DFT results

Calculations on an O atom (bonded to 3 In and 1 Ga; 3.26 Å from the defect) at interstitial H (charge -1; as H on metal; nearest metals Ga at 1.6 Å, In at 1.9 Å, Ga at 2.7 Å, In at 2.9 Å and Ga at 3.0 Å) in amorphous InGaO_x (In/Ga = 1/1) with HSE06 on r2SCAN geometries (remark: such values missed their lab check; a learned potential made the glass; usually not the lowest form at this charge; the sign means little, as η is near 1) yield a quadrupole coupling C_Q of ¹⁷O of -2.59 MHz.
Calculations on an O atom (bonded to 1 In, 2 Ga and 1 Zn; 3.71 Å from the defect) at an O vacancy holding two H (charge 0; as two H on metals; the missing O was bonded to 3 Zn; nearest metals Zn at 1.6 Å, Zn at 2.1 Å, Zn at 2.3 Å, Zn at 3.1 Å and In at 3.7 Å) in melt-quenched amorphous InGaZnO4 (quench rate 270 K/ps) with DFT (r2SCAN) (remark: such values missed their lab check; a learned potential made the glass) yield a quadrupole coupling C_Q of ¹⁷O of 3.09 MHz and a field-gradient asymmetry η of 0.28.
With LAK on r2SCAN geometries, we obtain for an O atom (of a hydroxyl; neighbours In at 2.12 Å (which has 6 O), In at 2.12 Å (5 O), In at 2.38 Å (6 O); H at 0.978 Å; 0.98 Å from the defect) at interstitial H (charge +1; as a hydroxyl; nearest metals In at 2.3 Å, In at 2.6 Å, Zn at 2.6 Å, In at 2.6 Å and In at 2.8 Å) in amorphous indium gallium zinc oxide with an atomic ratio of In:Ga:Zn = 4:1:1 (remark: such values missed their lab check; a learned potential made the glass) a quadrupole coupling C_Q of ¹⁷O of -5.34 MHz and a field-gradient asymmetry η of 0.36.
Calculations on the second transition state in the aqueous cleavage of the Si-Si bond of Si(SiH3)(OH)2-SiH3 (a cluster model of silicon) by water (helped by H3PO4) (3 further explicit waters, etchant at 1 mol/L, direct path with no adduct; at this point: 3 H transfers) with ωB97M-V/SMD//B3LYP-D4 yield an intrinsic atomic orbital charge on the central Si of 1.52 e and an intrinsic atomic orbital charge on the leaving Si of -0.06 e.
Calculations on gaseous HfMeCl (name: chloro(methyl)hafnium) with binary-encounter-Bethe (BEB) theory on Hartree-Fock orbitals with an ωB97M-V threshold (remark: not checked against measurements; Hartree-Fock's electronic state may differ from DFT's) yield an electron-impact ionization rate coefficient (Maxwellian electrons, kT = 2 eV) of 1e-15 m³/s, an electron-impact ionization rate coefficient (Maxwellian electrons, kT = 3 eV) of 5.4e-15 m³/s, an electron-impact ionization rate coefficient (Maxwellian electrons, kT = 5 eV) of 2.5e-14 m³/s and an electron-impact ionization rate coefficient (Maxwellian electrons, kT = 10 eV) of 1e-13 m³/s.
With rev-vdW-DF2, we obtain for a single Ge_Rh defect on a site 2.2 Å under the stepped (211) surface of Rh (remark: this method missed its lab check on pure metals) a substitution energy (Ge taken from solid Ge, Rh returned to solid Rh) of -0.93 eV and a segregation energy (from the like site 4.5 Å deep, negative if this site is favored) of -0.40 eV.
With HSE06 (partly with r2SCAN force constants) + T-matrix and Boltzmann transport, we obtain for a Mo-on-C substitution (Mo_C) in 4H-carborundum (polytype 4H, h site, charge q = +2, relaxed off-site into a configuration resembling Mo_i–V_C, free-carrier scattering omitted, defect density 1e20/cm³) (remark: the same calculation in r2SCAN missed its lab check on dopants that give free carriers; the defect's scattering is probably a little low; from a small supercell, whose images affect the defect strongly) a mean phonon-defect scattering rate (2 THz) of 1.8 ns⁻¹, a mean phonon-defect scattering rate (3 THz) of 93 ns⁻¹, a mean phonon-defect scattering rate (4 THz) of 59 ns⁻¹, a mean phonon-defect scattering rate (6 THz) of 230 ns⁻¹, a mean phonon-defect scattering rate (8 THz) of 230 ns⁻¹ and a mean phonon-defect scattering rate (12 THz) of 200 ns⁻¹.
With HSE06-D3(BJ)//r2SCAN+rVV10, we obtain for the reaction Hf(NEtMe)4 → Hf(NEtMe)3* + NEtMe* (Hf(NEtMe)4 = tetrakis(ethylmethylamido)hafnium) on bare a-Al2O3 (1.11 nm² supercell) (remark: r2SCAN+rVV10 missed its lab check on barriers; an unconfirmed saddle; crowded by its periodic images; one patch of a glass that a learned potential made) a transition-state energy (relative to the separated reactants) of -3.45 eV.
With DFT (r2SCAN), we obtain for Co substituting for Ir at the Σ5 (310)[001] symmetric tilt grain boundary in CsCl-type IrAl (most stable site, one solute atom per 0.85 nm²) a shortest Co-Al distance from the solute of 2.46 Å, a shortest Co-Ir distance from the solute of 2.91 Å, a Bader charge of the Co solute of -0.98 e, a Hirshfeld magnetic moment of the Co solute of 1.29 μB and a Voronoi volume of the Co solute of 12.9 Å³.
Calculations on a C atom (bonded to 2 H, C and Ru; one of 2 alike) of intact adsorbed tricarbonyl(2,3-dimethylbutadiene)ruthenium on pristine molybdenum (110) substrate (θ = 0.89 nm⁻²) with RPBE ΔSCF on r2SCAN+rVV10 geometries (remark: not checked against measurements; at best metastable, as a reacted form is lower) yield a core-level C 1s binding-energy shift (relative to C bonded to 2 H, C and Ru in gaseous Ru(dmbd)(CO)3, after adding the adsorbate-free surface's work function) of -1.57 eV.
With r2SCAN+rVV10 on rescaled rev-vdW-DF2 geometries, we obtain for W in place of one Pt atom 2.3 Å below the Pt(111) surface (remark: the same calculation in rev-vdW-DF2 missed its lab check on pure metals) a substitution energy (W taken from solid W, Pt returned to solid Pt) of -2.13 eV.
Calculations on carbon atoms randomly occupying nitrogen lattice sites in TaN (tantalum(III) nitride) (space group Fm-3m) (concentration 24% on the nitrogen sublattice, 12.0 per 100 sites overall) with r2SCAN on PBEsol geometries (remark: the perfect host distorts too) yield a rough share of the projected density of states at the Fermi level (on Ta) of 87 %, a rough share of the projected density of states at the Fermi level (on N) of 11 % and a rough share of the projected density of states at the Fermi level (on C) of 3 %.